We ran DFT (PBE) on Ga4NSb3 (space group Amm2) and found that its volume per atom is 24.9 Å^3/atom.
When BInN2 (space group Cmm2) is calculated with rev-vdW-DF2, the volume per atom is 14.1 Å^3/atom.
When W4SSe7 (space group Cm) is calculated with GFN1-xTB (tight binding), the volume per atom is 18.6 Å^3/atom.
When Ge2PbSi (space group Pm) (P1-ordered, unlike-pair fraction 67%) is calculated with DFT (PBE), the volume per atom is 27.1 Å^3/atom.
We ran PET-OMat-S (machine-learned potential) on Cd2Mn2SeTe3 (space group P3m1) and found that its volume per atom is 25.5 Å^3/atom.
When MnS2 (space group Pa-3) is calculated with rev-vdW-DF2, the volume per atom is 13.8 Å^3/atom.
When O5SiW (space group I4mm) is calculated with LDA+U, the volume per atom is 14.5 Å^3/atom.
When GeIr3PtSi3 (space group Pm) is calculated with DFT (PBEsol), the volume per atom is 14.6 Å^3/atom.